Q: What does DD-PBE0 on HSE06 geometries give for the N-As pair (Nᵢ–As_Si) in 4H-SiC (4H polytype, charge +1, spin 1/2, on the quasi-cubic site of Si, about C1 symmetry, nucleus: C with 4 Si at 1.86 to 1.89 Å, 2.81 Å from the atom with the most spin)?
A: The A_iso(¹³C) is 16.6 MHz, the dipolar part of the ¹³C hyperfine interaction, (A∥ − A_iso)/2 is 3.16 MHz and the Voronoi spin population of the atom is 0.028 electrons.